Simulation summary

ωB97X-D3(BJ) predicts that gaseous Fe(chd)(CO)3⁺ (doublet, cation of: tricarbonyl(1,3-cyclohexadiene)iron) has a smallest iron–carbon internuclear separation (central atom to ligand) of 1.870 Å, a longest Fe(center)–C(ligand) distance of 2.236 Å, a smallest ∠(C–Fe–C) of 94 °, a largest carbon–iron–carbon bond angle of 97 °, a smallest C-Fe-chd angle of 107 degrees and a largest C-Fe-chd angle of 127 degrees.